Simulation summary

loss of the cyclic CCHCHCHCHCH ligand from adsorbed Mo(cyclo-CCHCHCHCHCH) to the Mo(321) surface, leaving Mo* was studied in harmonic transition-state theory on RPBE//rev-vdW-DF2 (remark: the barrier may be far too high, as the path may not begin at the reactant's lowest pose), where its log10 of the forward rate constant in s⁻¹ (200 °C) equals -3.2, its log10 of the forward rate constant in s⁻¹ (300 °C) equals -0.5, its log10 of the forward rate constant in s⁻¹ (400 °C) equals 1.5 and its log10 of the backward rate constant in s⁻¹ (300 °C, per site at unit coverages) equals 2.5.